DFT results

| Crystal | System | Theory | Remark | Result |
|---|---|---|---|---|
| gas-phase dissociation ZnMe(OAc)⁺ → Zn(OAc) + CH3⁺ | - | ωB97M-V//ωB97X-D3(BJ) | not checked against measurements | dissociation energy at 0 K 3.30 eV |
| clean Cu(111) | reaction Ru(tmm)(CO)3 → Ru(tmm)(CO)2* + CO* (Ru(tmm)(CO)3 = tricarbonyl(trimethylenemethane)ruthenium) at a full inhibitor layer of diethyl sulfide (bound by Et2S → C4H9S* + ½ H2; 2.7 per nm²), less one molecule per cell,, lateral cell area: 1.48 nm² | r2SCAN+rVV10 | the inhibitors move aside, over an unknown barrier | qB(reacting Cu, TS) from Bader charge analysis 0.14 e; qB(reacting Ru, TS) from Bader charge analysis 0.63 e; qB(reacting C, TS) from Bader charge analysis 0.71 e |
| non-crystalline InGaZnO4 | Zn atom (bonded to 5 O; to 4 O without the defect; 3.43 Å from the defect) at an O vacancy holding two H (charge +2; as one H on metal and a hydroxyl; the missing O was bonded to 1 In and 2 Ga; nearest metals Ga at 1.9 Å, Ga at 2.1 Å, In at 2.3 Å, Zn at 2.9 Å and Zn at 3.1 Å) | LAK on r2SCAN geometries | such values missed their lab check; a learned potential made the glass; includes a lasting rearrangement of the glass | C_Q(⁶⁷Zn) 5.9 MHz |
| clean Ru(0001) | C atom (bonded to H, O and 2 C) of intact adsorbed iPrOH, adsorption density 0.99 nm⁻² | r2SCAN ΔSCF on r2SCAN+rVV10 geometries | - | C 1s core-electron binding energy (CEBE) from EF on a scale anchored to one measured line 286.29 eV |